Computed values

orthorhombic CoPtNiSi3 in Pmm2 ((100) biaxial strain, ε = -1%) was studied in PET-OMat-S (machine-learned potential) (remark: doubtful: it relaxed to a cell whose proportions differ from the given one's by over 8%), where its energy relative to the unstrained structure equals 0.210 meV atom⁻¹ and its mean in-plane normal stress in the tension-positive convention equals -0.205 GPa.